First-principles data

Task: estimate the r2SCAN with spin–orbit coupling result for holes in NaLa(SO4)2 in P-1 (remark: The holes are so heavy that they may hop rather than move in bands, which the calculation assumes).
Answer: 600 K Seebeck coefficient when doped to 1e+18 carriers per cubic centimeter 771 μV/K, 600 K Seebeck coefficient when doped to 1e+19 carriers per cubic centimeter 573 μV/K, 600 K Seebeck coefficient when doped to 1e+20 carriers per cubic centimeter 374 μV/K and 600 K Seebeck coefficient when doped to 1e+21 carriers per cubic centimeter 172 μV/K

Task: estimate the r2SCAN+U result for Fe(H2PO4)3 in R-3c, No. 167 (remark: has imaginary modes; without LO-TO splitting).
Answer: highest phonon wavenumber at q = 0 (without LO–TO splitting) 3640 1/cm